Computed values

aqueous Si-Si bond oxidation by H2O2 with added HF in the SiH(SiH3)2-SiH3 cluster used to model silicon, 3 further explicit waters, etchant at 1 mol/L, its parts already together, multistep oxidation; ωB97M-V/C-PCM//B3LYP-D4 (remark: this method missed its lab check; the change with temperature is unreliable); lg(k/s⁻¹) per bond from Eyring theory at 80 °C and c(preassociated etchant) = 1 mol/L: -8.6
β-Si3N4, C_{Si}-V_{Si} pair, charge 0, spin 1, about C1 symmetry, nucleus: N with 1 N at 1.37 Å and 2 Si at 1.84 to 1.85 Å, 3.71 Å from the atom with the most spin; HSE (remark: the ground state is unsure); ¹⁴N A-tensor eigenvalue of smallest magnitude: 4.32 MHz; intermediate-magnitude principal value of the ¹⁴N hyperfine tensor: 4.54 MHz; largest-magnitude principal value of the ¹⁴N hyperfine tensor: 38.1 MHz; core-polarization contribution to the ¹⁴N isotropic hyperfine coupling constant: -11.0 MHz
the gas-phase dissociative ionization e⁻ + SiF(NMe2)3 → SiF(NMe2)2 + NMe2⁺ + 2 e⁻; r2SCAN-D4//ωB97X-D3(BJ) (remark: not checked against measurements; a ground state's spin is unsure; the ion is taken intact, though it has a lower isomer); minimum energy thermochemically required for the reaction at 0 K: 12.57 eV
clean (110) surface of RuAl, O atom (bonded to H and C, and to Ru of the surface) of intact adsorbed iPrOH, coverage 1.00 per nm²; r2SCAN+rVV10; r(O-H): 0.97 Å; r(O-C): 1.46 Å; length of the O-Ru bond to the substrate: 2.26 Å; vertical distance above the highest heavy atom of the adsorbate-free surface: 2.4 Å